First-principles data

rev-vdW-DF2 on r²SCAN+rVV10 geometries predicts that the reaction Ge-S + H2 → Ge-H + H-S of one molecule with one Ge-S bond in amorphous GeS2 (lowest found in a search over such bonds) (remark: barely checked against measurements; a learned potential made the glass; probably about 0.2 eV too low, to judge by coupled cluster on molecules; a higher saddle may lie on the way) has a transition-state energy (relative to the free gas and the empty glass) of 0.61 eV. r²SCAN+rVV10 gives the reaction Zn-O + H2 → Zn-H + H-O of one molecule with one Zn-O bond in non-crystalline InGaZnO₄ (at one 1.99 Å bond picked as typical, with the attacked Zn bonded to 4 O, and the leaving O to 3 Zn and 1 In at angles of 107°, 108° and 126° to the bond) (remark: barely checked against measurements; a learned potential made the glass; other bonds change too; probably about 0.2 eV too low, to judge by coupled cluster on molecules; the search is unsure in glasses with a metal; reducing the cations instead may be far more favourable) a transition-state energy (relative to the free gas and the empty glass) of 1.51 eV and an activation barrier (from the molecule's lowest state beside the bond) of 0.76 eV. r²SCAN+rVV10 predicts that the reaction C=C + HBr → C(Br)-CH of one molecule with one C=C bond in amorphous hydrogenated carbon (a-C:H) containing 36 at.% hydrogen (C₉₆H₅₄ model) (at one 1.32 Å bond picked as typical, with the attacked C bonded to 3 C, and the double bond's other C to 3 C at angles of 116° and 126° to the bond) (remark: barely checked against measurements; the glass is a bond-switching model; probably about 0.2 eV too low, to judge by coupled cluster on molecules) has a transition-state energy (relative to the free gas and the empty glass) of 1.93 eV. PBE0-D3(BJ) on r²SCAN+rVV10 geometries predicts that the reaction Si-H + NH3 → Si-NH2 + H2 of one molecule with one Si-H bond in hydrogenated amorphous silicon, with 10% H (modelled as H12Si108) (mean over 3 typical bonds) (remark: barely checked against measurements; a learned potential made the glass; some cells of the glass have a lower form; probably about 0.2 eV too low, to judge by coupled cluster on molecules) has a transition-state energy (relative to the free gas and the empty glass) of 1.14 eV. RPBE//r²SCAN+rVV10 gives the reaction SiH2Cl2(g) → SiH2Cl* + Cl* (dissociative adsorption; SiH2Cl goes to the In adatom and Cl to the In rest atom) at an adatom and the nearest rest atom (bare In and bare In) on clean InN(0001)-2×2 with In adatoms (1.30 nm² cell) (remark: r2SCAN+rVV10 missed its lab check on barriers; a lower path may exist; its electronic state is in doubt; the path was followed in a higher electronic state) a transition-state energy (relative to the separated reactants) of 0.88 eV and a reverse barrier of 1.53 eV. rev-vdW-DF2//r²SCAN+rVV10 gives the etch step (*N)(*O)2Si(NH2) + HF(g) + NH3(g) → (*N)(*O)SiF(NH2) + *OH + NH3(g) (HF breaking the Si-O back bond, with NH3 as the proton's relay) on amorphous Si₂N₂O with surface concentrations [NH₂] = 1.7 nm⁻², [OH] = 3.4 nm⁻² and [NH] = 3.4 nm⁻² (at the Si that starts bonded to O at 1.63, O at 1.64, N at 1.71 and N at 1.72 Å, whose 1.63 Å bond breaks, 1.18 nm² cell) (remark: r2SCAN+rVV10 missed its lab check on barriers; a higher saddle may lie on the way; its edge-sharing tetrahedra may be unusually reactive; one patch of a glass that a learned potential made; one site of one small amorphous model; the saddle covers only a later part of the step; the surface is metastable, as it has a lower form) a transition-state energy (relative to the separated reactants) of -0.50 eV. PBE0-D3(BJ) on r²SCAN+rVV10 geometries gives the reaction Si-O + H2S → Si-SH + H-O of one molecule with one Si-O bond in amorphous SiOCN with 11% H (modelled as Si40O40N18C10H14) (at one 1.63 Å bond picked for a low transition state, with the attacked Si bonded to 4 O, and the leaving O to 2 Si at an angle of 144° to the bond) (remark: barely checked against measurements; the glass is a bond-switching model; probably about 0.2 eV too low, to judge by coupled cluster on molecules) a transition-state energy (relative to the free gas and the empty glass) of 0.90 eV and an activation barrier (from the molecule's lowest state beside the bond) of 1.57 eV. r²SCAN+rVV10 gives the ligand transfer F* + TiCl4 → Cl* + TiFCl3, which hands Cl to a top Ga atom (originally bonded to 5 F) on non-crystalline GaF₃ (1.39 nm² cell) (remark: this method missed its lab check on barriers; a higher saddle may lie on the way; a lower path may exist; one site of one small amorphous model; the barrier may be largely the molecule's release from another site; the saddle may be that of another motion) a transition-state energy (relative to the separated reactants) of -1.15 eV and a reverse barrier (from the adsorbed products) of 0.05 eV.